We ran r2SCAN on r2SCAN+rVV10 geometries on a C atom (in C5H8O2; bonded to H and 2 C) of reacted acetylacetone (enol) (turned into C6H11O2 (with CH3 from the slab, on Si)) on α-cristobalite SiO2(101) surface with 2.4 OSi(CH3)3 and 2.4 OH groups per nm² (adsorbed at an areal density of 0.61/nm²) (remark: one of several forms of this termination; other products may be lower) and found that its Bader atomic charge q(C) in the electronic ground state is 0.03 e, its final-state Bader charge of C, including the core-hole charge is -1.25 e and its increase in the adsorbate's Bader electron population with the core hole (an overestimate of the charge transfer) is 0.20.
When the recoil ejection of Br from the surface of surface obtained by adding 6.1 Br atoms per nm² to bare Cu(111) (outermost surface Br, 3-fold coordinated to Cu, kicked straight out along the normal, lateral cell area 0.66 nm², 0 K) is calculated with RPBE on r2SCAN geometries (remark: the same calculation in r2SCAN missed its lab check on differences between elements' cohesive energies), the E_removal (neutral Br to infinite separation, unrelaxed) is 2.53 eV.